{"formula": "Rh8W", "sg": "I4/mmm", "xc": "r²SCAN", "Fermi-level DOS projected onto W 5d orbitals (per eV per W atom)": 0.32, "Fermi-level DOS projected onto Rh 4d orbitals (per eV per Rh atom)": 0.97}
{"formula": "Cr2GeN", "sg": "Cmcm", "xc": "r²SCAN", "Fermi-level DOS projected onto Cr 3d orbitals (per eV per Cr atom)": 1.05, "Fermi-level DOS projected onto Ge 4s orbitals (per eV per Ge atom)": 0.047, "Fermi-level DOS projected onto Ge 4p orbitals (per eV per Ge atom)": 0.35, "Fermi-level DOS projected onto N 2p orbitals (per eV per N atom)": 0.16}
{"formula": "NbRhGe", "sg": "P-6m2", "xc": "r²SCAN", "Fermi-level DOS projected onto Nb 4d orbitals (per eV per Nb atom)": 0.40, "Fermi-level DOS projected onto Rh 4d orbitals (per eV per Rh atom)": 0.26, "Fermi-level DOS projected onto Ge 4s orbitals (per eV per Ge atom)": 0.019, "Fermi-level DOS projected onto Ge 4p orbitals (per eV per Ge atom)": 0.097}
{"formula": "In2Mg2La", "sg": "P4/nmm", "xc": "r²SCAN", "Fermi-level DOS projected onto La 5d orbitals (per eV per La atom)": 0.66, "Fermi-level DOS projected onto La 4f orbitals (per eV per La atom)": 0.083, "Fermi-level DOS projected onto In 5s orbitals (per eV per In atom)": 0.028, "Fermi-level DOS projected onto In 5p orbitals (per eV per In atom)": 0.43}
{"formula": "Ga4Au3La2Ge", "sg": "P-4m2", "xc": "r²SCAN", "Fermi-level DOS projected onto La 5d orbitals (per eV per La atom)": 0.63, "Fermi-level DOS projected onto La 4f orbitals (per eV per La atom)": 0.095, "Fermi-level DOS projected onto Au 5d orbitals (per eV per Au atom)": 0.079, "Fermi-level DOS projected onto Ga 4s orbitals (per eV per Ga atom)": 0.044, "Fermi-level DOS projected onto Ga 4p orbitals (per eV per Ga atom)": 0.30, "Fermi-level DOS projected onto Ge 4s orbitals (per eV per Ge atom)": 0.069}
{"formula": "LaAsSe", "sg": "Pnma", "xc": "r2SCAN+rVV10", "Fermi-level DOS projected onto La 5d orbitals (per eV per La atom)": 0.002, "Fermi-level DOS projected onto La 4f orbitals (per eV per La atom)": 0.001, "Fermi-level DOS projected onto As 4s orbitals (per eV per As atom)": 0.001, "Fermi-level DOS projected onto As 4p orbitals (per eV per As atom)": 0.006, "Fermi-level DOS projected onto Se 4p orbitals (per eV per Se atom)": 0.003}
{"formula": "Ti6BiSb", "sg": "Amm2", "xc": "r²SCAN", "Fermi-level DOS projected onto Ti 3d orbitals (per eV per Ti atom)": 0.80, "Fermi-level DOS projected onto Bi 6s orbitals (per eV per Bi atom)": 0.005, "Fermi-level DOS projected onto Bi 6p orbitals (per eV per Bi atom)": 0.080, "Fermi-level DOS projected onto Sb 5s orbitals (per eV per Sb atom)": 0.005, "Fermi-level DOS projected onto Sb 5p orbitals (per eV per Sb atom)": 0.072}
{"formula": "Ga5Ir6Co", "sg": "Immm", "xc": "r²SCAN", "Fermi-level DOS projected onto Co 3d orbitals (per eV per Co atom)": 0.26, "Fermi-level DOS projected onto Ir 5d orbitals (per eV per Ir atom)": 0.18, "Fermi-level DOS projected onto Ga 4s orbitals (per eV per Ga atom)": 0.010, "Fermi-level DOS projected onto Ga 4p orbitals (per eV per Ga atom)": 0.047}
{"formula": "PuU2LiS4", "sg": "P2/m", "xc": "r²SCAN", "Fermi-level DOS projected onto U 6d orbitals (per eV per U atom)": 0.23, "Fermi-level DOS projected onto U 5f orbitals (per eV per U atom)": 0.67, "Fermi-level DOS projected onto Pu 6d orbitals (per eV per Pu atom)": 0.21, "Fermi-level DOS projected onto Pu 5f orbitals (per eV per Pu atom)": 0.95, "Fermi-level DOS projected onto S 3p orbitals (per eV per S atom)": 0.043}
{"formula": "Bi2In6Pt", "sg": "P-62m", "xc": "r2SCAN+rVV10", "Fermi-level DOS projected onto Pt 5d orbitals (per eV per Pt atom)": 0.21, "Fermi-level DOS projected onto In 5s orbitals (per eV per In atom)": 0.15, "Fermi-level DOS projected onto In 5p orbitals (per eV per In atom)": 0.27, "Fermi-level DOS projected onto Bi 6s orbitals (per eV per Bi atom)": 0.062, "Fermi-level DOS projected onto Bi 6p orbitals (per eV per Bi atom)": 0.40}
{"formula": "Y5Te3", "sg": "P6_3/mcm", "xc": "r2SCAN+rVV10", "Fermi-level DOS projected onto Y 4d orbitals (per eV per Y atom)": 0.70, "Fermi-level DOS projected onto Te 5s orbitals (per eV per Te atom)": 0.007, "Fermi-level DOS projected onto Te 5p orbitals (per eV per Te atom)": 0.055}
{"formula": "Ga7Pd2Sc3", "sg": "Cmmm", "xc": "r²SCAN", "Fermi-level DOS projected onto Sc 3d orbitals (per eV per Sc atom)": 0.74, "Fermi-level DOS projected onto Pd 4d orbitals (per eV per Pd atom)": 0.21, "Fermi-level DOS projected onto Ga 4s orbitals (per eV per Ga atom)": 0.030, "Fermi-level DOS projected onto Ga 4p orbitals (per eV per Ga atom)": 0.27}